TiN in Fm-3m, (100) cleavage with Ir replacing Ti atoms at the fracture plane, 2.79 Ir per nm² or 1 per 4 primitive cells of the plane, neutral cell, cut between atomic planes 2.12 Å apart, with Ti and N outermost on both sides by PBEsol on rescaled r2SCAN geometries (remark: not checked against measurements; may be of another magnetic state; may depend on the slab's thickness) -> change in the relaxed work of separation per Ir atom (its segregation energy from the crystal to the new surface, negative if it embrittles) -1.15 eV, relative change in the relaxed work of separation (from the pure crystal's) -17.5 %, relaxed work of separation (both faces together) 2.46 J/m²